Calculated properties

Q: What does SOGGA give for Sr2FeZnO6 [Fm-3m] (remark: doubtful: it includes the strain energy of another functional's geometry)?
A: The E_form is -1.88 eV atom⁻¹.

Task: estimate the r²SCAN result for Ba4Hf3TiO11 [P4mm].
Answer: E_form -3.43 eV atom⁻¹

Q: What does r²SCAN give for Ga4Al3N2As5 [R3m]?
A: The E_form is -0.42 eV atom⁻¹.

Task: estimate the r²SCAN result for Nb2Ir5Al [Pmmm].
Answer: E_form -0.70 eV atom⁻¹

Q: What does GGA-PBEsol give for Ga8N3Sb5 [P3m1]?
A: The E_form is 0.17 eV atom⁻¹.

Task: estimate the r²SCAN result for Ag2HgSiS3Se [Cm].
Answer: E_form -0.39 eV atom⁻¹

Task: estimate the PET-OMat-S (machine-learned potential) result for V2Al [Cmcm].
Answer: E_form -0.15 eV atom⁻¹

Task: estimate the BEEF-vdW result for Fe5Co2Pt2Ni [P4mm] (remark: doubtful: it includes the strain energy of another functional's geometry).
Answer: E_form -0.07 eV atom⁻¹

Task: estimate the LDA result for HfZr2STe5 [Cm] (remark: doubtful: it includes the strain energy of another functional's geometry).
Answer: E_form -0.98 eV atom⁻¹

Q: What does HSE give for NbZn4 [R-3m]?
A: The E_form is 0.07 eV atom⁻¹.

Task: estimate the PET-MAD-S 1.6 (machine-learned potential) result for W2TiS6 [P-6m2] (remark: doubtful: it includes the strain energy of another functional's geometry).
Answer: E_form -1.06 eV atom⁻¹

Task: estimate the HSE result for Zr10MnW [P-1] (remark: doubtful: it includes the strain energy of another functional's geometry).
Answer: E_form 0.20 eV atom⁻¹

Q: What does PET-OMat-S (machine-learned potential) give for Ga2In2As3Sb [P3m1]?
A: The E_form is -0.21 eV atom⁻¹.

Q: What does AM05 give for Mg3Zn3Se5Te [P3m1] (remark: doubtful: it includes the strain energy of another functional's geometry)?
A: The E_form is -0.85 eV atom⁻¹.

Task: estimate the HSE result for Mg2CoAl [P6_3/mmc] (remark: doubtful: it includes the strain energy of another functional's geometry).
Answer: E_form 0.08 eV atom⁻¹

Q: What does BEEF-vdW give for Zr2SiC [P6_3/mmc]?
A: The E_form is -0.79 eV atom⁻¹.